Simulation summary

Calculations on hexagonal dysprosium manganite (P6_3cm) with r2SCAN+U yield a mean Bader effective charge Q_B of Dy of 2.20 e, a mean Bader effective charge Q_B of Mn of 1.79 e and a mean Bader effective charge Q_B of O of -1.33 e. With r2SCAN+rVV10, we obtain for the copper scandium tin telluride CuScSnTe3 (Pnma) a cell volume per atom of 26.4 Å³ per atom. Calculations on the aluminum telluride Al2Te5 (C2/m) with r2SCAN+rVV10 yield an average electron effective mass of 0.45 mₑ. Calculations on C30H30CoF6N6O2 (P-1) with r2SCAN+rVV10 yield a conduction-band effective mass at 2° to the b direction of 14 mₑ.